Calculated properties

Within DFT (PBEsol), the (100) surface of RuCoNiAl [I-4m2] (7.2 Å film) is found to have a density of states N(E) averaged over approximately E_F ± 0.2 eV of 1.291 states/eV per atom, a DOS spin polarization near E_F of -36.42 % and a max. atomic spin moment m_s of 1.431 μB.
A neutral F vacancy (2-fold site) in FrTl2F7 [Cmmm] (30-atom cell, from the pure elements) was studied in DFT (PBEsol), where its energy of formation equals 2.5 eV.